First-principles data

Crystal & System & Functional & Remark & avg. Mg Born effective charge (BEC, aa component) [e] & Average Born dynamical charge of Mg along b [e] & Average Born effective charge of Mg along the c axis [e] & avg. Ti Born effective charge (BEC, aa component) [e] & Average Born dynamical charge of Ti along b [e] & Average Born effective charge of Ti along the c axis [e] \\
\hline
anatase TiO2 with 2 Mg for Ti and 4 Sb for Ti in 12 formula units & lowest arrangement found, stress-free, space group P-1, the ideal anatase cell's axes a ≤ b & PBEsol on r2SCAN+rVV10 geometries & not checked against measurements & 2.51 & 2.21 & 2.40 & 5.08 & 5.83 & 5.07 \\